First-principles data

clean a-InGaZnO$_{4}$ slab, surface In atom (bonded to 4 O, and to F of the adsorbate; 4.1 Å below the adsorbate-free surface's top heavy atom) beside reacted HF (split into F (on In and Zn) and H (on O)), areal coverage of 0.86 per square nanometer by HSE06 ΔSCF on r2SCAN+rVV10 geometries (remark: its lab check passed, but had no case like this; one small patch, and a learned potential made the glass; its calibration, in a metal, may not carry over; other products may be lower) -> In 3d5/2 XPS binding energy referred to the vacuum level of the surface before adsorption and calibrated to a single measured peak 450.91 eV